Ga4Al2PSb5 (space group R3, no. 146)
functional: PET-OMat-S (machine-learned potential)
elastic constant C44: 25.15 GPa
max. Γ phonon freq. (computed cell): 322.4 1/cm
Poisson's ratio νH in the Hill approximation: 0.244
empirically predicted hardness HV: 4.454 GPa
longitudinal sound velocity vl (polycrystalline): 4.291 km s⁻¹
polycrystalline transverse sound velocity: 2.497 km s⁻¹

Sn3S5Se (space group P31m, no. 157), 2D sheet, 1-layer slab
functional: HSE06+BSE
Eb (lowest direct exciton): 0.838 eV

CdZn4O5 (space group I-4m2, no. 119), Cu_Cd center, on 1 of 5 sublattice sites
functional: DFT-HSE06
calculated electronic gap between occupied and empty levels: 1.892 eV
net spin magnetic moment per cell: 1 μ_B
highest spin magnetic moment among all atomic sites: 0.761 μ_B

VFe4Au (space group F-43m, no. 216), Ta_V center, on 1 of 4 sublattice sites
functional: DFT-PBEsol
remark: doubtful
density of states N(E) averaged over approximately EF ± 0.4 eV: 0.763 states/eV per atom
spin polarization near EF: -13.95 %
net spin magnetic moment per cell: 24.59 μ_B
highest spin magnetic moment among all atomic sites: 1.852 μ_B

2H-copper aluminum dioxide, B dopant on a Cu site, site fraction 1/8
functional: DFT-HSE06
calculated widest gap in the density of states around EF: 2.039 eV
calculated electronic gap between occupied and empty levels: 2.039 eV

LaCo2Zn5 (010) (space group Immm, no. 71), thickness t = 7.2 Å
functional: DFT-HSE06
remark: doubtful: it includes the strain energy of another functional's geometry
surface energy γ: 1.17 J m⁻²

ScZrCoZn (space group F-43m, no. 216), Hf_Zr center, 25% Hf doping
functional: PBEsol+DMFT
largest persistent d-electron local moment in the paramagnet: 0.413 μ_B
largest instantaneous d-shell magnetic moment: 1.524 μ_B

MoRu7 (11-20) (space group P-6m2, no. 187), thickness t = 6.8 Å
functional: r²SCAN+SOC
remark: doubtful: it includes the strain energy of another functional's geometry
surface energy γ: 3.37 J m⁻²

Cd3SSe2 (10-10) (space group P63mc, no. 186), thickness t = 7.3 Å
functional: DFT-HSE06
calculated bandgap: 2.22 eV

Pd3In2S2 (space group R-3m, no. 166), neutral V_In center (6-fold site), relative to the pure elements, supercell of 28 atoms
functional: DFT-PBEsol
E_f: 1.61 eV

NbZn2Ga (space group P4/mmm), neutral Nb vacancy, 32-atom cell, from the pure elements
functional: r²SCAN+SOC
E_f: 1.64 eV

Ba5Zn3Cd3 (space group P-6m2, no. 187)
functional: DFT-HSE06
density of states N(E) averaged over approximately EF ± 0.4 eV: 0.771 states/eV per atom

Cu2GeTe3 (space group Cm), C substituting for Ge, 1 in 5
functional: DFT-r2SCAN
density of states N(E) averaged over approximately EF ± 0.4 eV: 0.248 states/eV per atom

cobalt(II) tellurite (001) (space group Pnma, no. 62), thickness t = 10.5 Å
functional: DFT-HSE06
remark: not the ground state
mean distance to the closest neighbouring atom: 1.904 Å
separation of the film's two opposite outermost atomic planes: 10.23 Å
shortest interatomic contact: 1.872 Å

W2RuIr (space group C2/m, no. 12)
functional: PET-OMAD-S (machine-learned potential)
cell volume per atom: 14.6 A^3/atom

ScAgGe (11-20) (space group P-6m2, no. 187), thickness t = 4.3 Å
functional: optPBE-vdW
workfunction: 4.36 eV

VMo4 (space group R-3m)
functional: DFT-r2SCAN
a: 4.408 Å
lattice parameter c: 13.48 Å

Zr3Ti2Zn, (110) film, about 9 Å thick
functional: DFT-PBEsol
calculated bandgap: 0.00 eV

chalcopyrite AgInSe2 (space group I-42d), Si substituting for Ag, 1 in 10
functional: r²SCAN+D3(BJ)
remark: doubtful
substitution energy: 2.62 eV

triclinic cupric tungstate (space group P-1, no. 2)
functional: DFT-PBEsol
remark: not the ground state
ΔHf: -1.62 eV per atom
observed: formation enthalpy -1105 kJ/mol (298 K)

MgHfAs2 (space group R3m)
functional: DFT (LDA)
density of states N(E) averaged over approximately EF ± 0.2 eV: 0.245 states/eV per atom
average electron speed at the Fermi level: 6.290 10⁵ m/s

LiO2Cl (space group P42/ncm, no. 138)
functional: MVS
calculated bandgap: 3.33 eV

Ru4FeIr4 (space group I4/mmm, no. 139)
functional: DFT-r2SCAN
remark: doubtful
ΔHf: 0.00 eV per atom

NiHfP2 (space group P4/nmm, no. 129), Al_Ni center, on 1 of 8 sublattice sites
functional: MS1
density of states N(E) averaged over approximately EF ± 0.4 eV: 0.290 states/eV per atom